According to r2SCAN+rVV10 with HSE06 band edges, the Cd vacancy in Mg₂Cd₃Se₅ (I4̄m2, tetragonal) (site multiplicity 4, Wyckoff letter e, coordinates 0 0 0.2) has a (−1/−2) defect level above the top of the valence band of 1.29 eV and a (−1/−2) defect level below the bottom of the conduction band of 0.96 eV.
At the r2SCAN+rVV10 with HSE06 band edges level, Al on Mg's site in MgZnSn2As4 (I-4) shows a (+1/0) defect level above the top of the valence band of 0.97 eV and a (+1/0) defect level below the bottom of the conduction band of 0.01 eV.
At the HSE06 level, Te replacing Sb in K₃Au₃Sb₂ (R3̄m, rhombohedral) shows a (+1/0) defect level above the top of the valence band of 1.38 eV and a (+1/0) defect level below the bottom of the conduction band of 0.01 eV.
At the r2SCAN with HSE06 band edges level, La replacing Sr in SrCa(CO₃)₂ (Pmc2₁, orthorhombic) (remark: further charges may be stable) shows a (+1/−1) defect level above the top of the valence band of 5.25 eV and a (+1/−1) defect level below the bottom of the conduction band of 1.54 eV.
According to HSE06, a defect pair of Cl replacing Se and Cl replacing Se in zinc-blende ZnSe (F4̄3m, cubic) (remark: the host may rearrange around Cl_Se–Cl_Se(0)) has a (+2/0) defect level above the top of the valence band of 2.04 eV and a (+2/0) defect level below the bottom of the conduction band of 0.37 eV.
According to r2SCAN with HSE06 band edges, N replacing O in Sr₆YRh(BO₃)₆ (R3̄, rhombohedral) (frac. coords [0.04, 0.16, 0.39], Wyckoff symbol 18f) has a (+1/0) defect level above the top of the valence band of 0.86 eV, a (+1/0) defect level below the bottom of the conduction band of 3.53 eV, a (0/−1) defect level above the top of the valence band of 2.46 eV and a (0/−1) defect level below the bottom of the conduction band of 1.94 eV.
At the HSE06 level, a defect pair of F replacing O and W replacing In in InGaZnO₄ (P2/m, monoclinic) (compositionally ordered alloy) (remark: at or just beyond a band edge in HSE06) shows a (+2/+1) defect level above the top of the valence band of 3.17 eV and a (+2/+1) defect level below the bottom of the conduction band of -0.19 eV.
According to r2SCAN, a defect pair of Ga replacing Si and Mg replacing Si in 4H-SiC has a (0/−1) defect level above the top of the valence band of 0.37 eV, a (−1/−2) defect level above the top of the valence band of 0.81 eV and a (−2/−3) defect level above the top of the valence band of 1.56 eV.
At the PBE0 level, a defect pair of Mg replacing Hf and Ta replacing Hf in ferroelectric orthorhombic HfO₂ (remark: some electrons of Mg_Hf–Ta_Hf(-5) may be the host's own; Mg_Hf–Ta_Hf(-5) may not be converged) shows a (−2/−5) defect level above the top of the valence band of 5.94 eV.
According to DD-RSH-CAM, the Te vacancy in MgZnTeSe (R3m, rhombohedral) has a (+2/0) defect level above the top of the valence band of 1.47 eV, a (+2/0) defect level below the bottom of the conduction band of 1.65 eV, a (0/−1) defect level above the top of the valence band of 2.40 eV, a (0/−1) defect level below the bottom of the conduction band of 0.72 eV, a (−1/−2) defect level above the top of the valence band of 2.44 eV and a (−1/−2) defect level below the bottom of the conduction band of 0.68 eV.
At the r2SCAN with HSE06 band edges level, N on Se's site in GaPSeS3 (P1) (remark: further charges may be stable) shows a (0/−1) defect level above the top of the valence band of 0.83 eV and a (0/−1) defect level below the bottom of the conduction band of 2.30 eV.
At the r2SCAN level, a defect pair of Al replacing Zr and Ti replacing Hf in HfZrO₄ (Pc, monoclinic) (compositionally ordered alloy) (remark: the host may rearrange around Al_Zr–Ti_Hf(+1); the host may rearrange around Al_Zr–Ti_Hf(+2)) shows a (+2/+1) defect level above the top of the valence band of -0.20 eV.
At the HSE06 level, interstitial O in Sm2CoScO6 (P21/c) (remark: 4f levels left out) shows a (0/−2) defect level above the top of the valence band of 3.10 eV and a (0/−2) defect level below the bottom of the conduction band of 1.20 eV.
According to r2SCAN with HSE06 band edges, the H interstitial in antifluorite Be₂C has a (+1/−1) defect level above the top of the valence band of 1.51 eV and a (+1/−1) defect level below the bottom of the conduction band of 0.40 eV.
According to HSE06, the Sr vacancy in SrBe₃O₄ (P6̄2c, hexagonal) (remark: further charges may be stable) has a (−1/−2) defect level above the top of the valence band of 1.35 eV and a (−1/−2) defect level below the bottom of the conduction band of 4.38 eV.
According to r2SCAN with HSE06 band edges, Se on As's site in wurtzite GaAs (P63mc) has a (+1/0) defect level above the top of the valence band of 1.34 eV and a (+1/0) defect level below the bottom of the conduction band of 0.01 eV. In experiments on GaAs (F-43m), the defect level below the conduction band is 0.006 eV (for Se, donor, on As site). In experiments on GaAs (phase not stated), the defect level below the conduction band is 0.0059 eV (for Se, 4 K, donor, optical).